DFT results

With harmonic transition-state theory on r2SCAN+rVV10//rev-vdW-DF2, we obtain for SiCl₂* → SiCl* + Cl* on Rh(111) precovered with 7.9 CO/nm² (surface cell area 1.01 nm²) (remark: the same calculation in rev-vdW-DF2 missed its lab check on clean surfaces' barriers; the slab's lower magnetic state isn't used) a 200 °C forward rate constant, log10(k/s⁻¹) of 8.2, a 300 °C forward rate constant, log10(k/s⁻¹) of 9.0, a 400 °C forward rate constant, log10(k/s⁻¹) of 9.5 and a log10(k_rev/s⁻¹) at 300 °C, per site at unit coverages of 7.3. With harmonic transition-state theory on rev-vdW-DF2, we obtain for the surface reaction H₂(ads) → 2 H(ads) on Ir(111) with 1.2 preadsorbed EtCp ligands per nm² (surface cell area 1.61 nm²) (remark: this method missed its lab check on clean surfaces' barriers; the saddle is mainly another motion than the bond's breaking) a 200 °C forward rate constant, log10(k/s⁻¹) of 10.9, a 300 °C forward rate constant, log10(k/s⁻¹) of 11.1, a 400 °C forward rate constant, log10(k/s⁻¹) of 11.3, a log10(k_rev/s⁻¹) at 300 °C, per site at unit coverages of 7.7 and a base-10 logarithm of the reaction probability per incident gas molecule at 300 °C, if not blocked by the layer of -0.9. Calculations on the reaction Ru(CH2CHCHCH2)(PhEt)* → Ru(CH2CHCCH2)(PhEt)* + H* on Ru(10-15) (PhEt: ethylbenzene) with rev-vdW-DF2 (remark: this method puts whole depositions too far uphill) yield a surface reaction energy ΔE, each adsorbate in its own cell of -1.45 eV. Calculations on the reaction Si-H* + Si2Cl6 → Si-Si(SiCl3)Cl2* + HCl (ligand exchange on a hydrogen-ended surface; SiCl3 = trichlorosilyl) on H-terminated Si(111) (one H per surface Si atom) (1.15 nm² supercell) with r2SCAN+rVV10 (remark: not checked against measurements) yield an E_a (from the adsorbed state) of 2.44 eV, a relative energy of the TS (separated reactants = 0) of 2.10 eV, an E_a,rev (from adsorbed products) of 1.75 eV and an overall kinetic barrier (largest E_later − E_earlier over all pairs of states, counting desorption) of 2.44 eV.